DFT results

Ca₅Al₂Si₃O₁₄ in No. 15 was studied in r2SCAN, where its magnetization M equals 0.00 Bohr magnetons per atom.
Sb₂AsSe₂ in No. 12 was studied in r2SCAN+rVV10, where its magnetization M equals 0.00 Bohr magnetons per atom.
Within r2SCAN, V2Cr2C3 in C2/m is found to have a magnetization M of 0.00 Bohr magnetons per atom.
RbBaAg₂Te₄ in No. 107 was studied in r2SCAN+rVV10, where its magnetization M equals 0.00 Bohr magnetons per atom.
Cs₂SiH₆ in No. 225 was studied in r2SCAN, where its magnetization M equals 0.00 Bohr magnetons per atom.
Within r2SCAN, Cr3Te4 in C2/m is found to have a magnetization M of 1.43 Bohr magnetons per atom. In experiments on Cr3Te4 (C2/m), the saturation moment per atom is 0.857 μB (approximate, printed per Cr atom).
ScSbTe₃ in No. 160 was studied in r2SCAN+rVV10, where its magnetization M equals 0.00 Bohr magnetons per atom.
Within r2SCAN, Zr(SeO3)2 in P21/c is found to have a magnetization M of 0.00 Bohr magnetons per atom.
Bi₂Ge₃Se₆ in No. 166 was studied in vdW-DF-cx, where its magnetization M equals 0.00 Bohr magnetons per atom.
Within r2SCAN, Ba2CaMoO6 in Fm-3m is found to have a magnetization M of 0.00 Bohr magnetons per atom.
ZrTaN3 in Ibca was studied in r2SCAN, where its magnetization M equals 0.00 Bohr magnetons per atom.
CuNb₂CS₂ in No. 156 was studied in r2SCAN, where its magnetization M equals 0.00 Bohr magnetons per atom.
Within r2SCAN+U, KMn₃O₆ in No. 15 (remark: the magnetic order is undecided) is found to have a magnetization M of 1.00 Bohr magnetons per atom.
fcc Fe in Fm-3m was studied in r2SCAN, where its magnetization M equals 2.81 Bohr magnetons per atom. In the lab, Fe (fcc, Fm-3m) shows a saturation moment per atom of 2.5 μB (film, metastable fcc, epitaxial, high-spin, lattice constant 3.65 A).
BaCa(CO₃)₂ in No. 11 was studied in r2SCAN, where its magnetization M equals 0.00 Bohr magnetons per atom.
Within r2SCAN, Ba₂MnO₄ in No. 62 is found to have a magnetization M of 0.00 Bohr magnetons per atom.